Simulation summary

the reaction Si2H6* → SiH3SiH2* + H* on Ru(0001) precovered with 5.9 Cl per nm², 1.02 nm² cell by harmonic transition-state theory on RPBE//rev-vdW-DF2 (remark: an adsorbate has partly split; it may split as it lands) => log₁₀ of the forward rate constant k_f (s⁻¹) at 200 °C 12.8, log₁₀ of the forward rate constant k_f (s⁻¹) at 300 °C 12.9, log₁₀ of the forward rate constant k_f (s⁻¹) at 400 °C 13.0
O elimination from adsorbed MoO2(acac)2, giving MoO(acac)2* and O*, on Mo(321) at an Si precoverage of 5.4 nm⁻², 1.67 nm² cell, acac: acetylacetonate by harmonic transition-state theory on rev-vdW-DF2 (remark: this method missed its lab check on clean surfaces' barriers; may be too fast, as any rise to the separated fragments isn't counted) => log₁₀ of the forward rate constant k_f (s⁻¹) at 200 °C 10.7, log₁₀ of the forward rate constant k_f (s⁻¹) at 300 °C 11.0, log₁₀ of the forward rate constant k_f (s⁻¹) at 400 °C 11.2, log10 of the reaction probability per incident gas molecule at 300 °C 0.0
CH3OH* → CH2OH* + H*, Rh(111), 2.5 Me-amd nm⁻² precoverage, 1.57 nm² cell, Me-amd: N,N'-dimethylacetamidinate by harmonic transition-state theory on r²SCAN+rVV10//rev-vdW-DF2 (remark: the same calculation in rev-vdW-DF2 missed its lab check on clean surfaces' barriers; the slab's lower magnetic state isn't used) => log₁₀ of the forward rate constant k_f (s⁻¹) at 200 °C 5.2, log₁₀ of the forward rate constant k_f (s⁻¹) at 300 °C 6.3, log₁₀ of the forward rate constant k_f (s⁻¹) at 400 °C 7.1, log10 of the reverse rate constant in s⁻¹ at 300 °C, per site at unit coverages 5.4
the reaction CH3CH2OH* → CH3CH2O* + H* on Ir(111) precovered with 2.9 CH2CHCH2 per nm², 1.03 nm² cell by harmonic transition-state theory on r²SCAN+rVV10//rev-vdW-DF2 (remark: the same calculation in rev-vdW-DF2 missed its lab check on clean surfaces' barriers) => log₁₀ of the forward rate constant k_f (s⁻¹) at 200 °C 6.8, log₁₀ of the forward rate constant k_f (s⁻¹) at 300 °C 7.7, log₁₀ of the forward rate constant k_f (s⁻¹) at 400 °C 8.2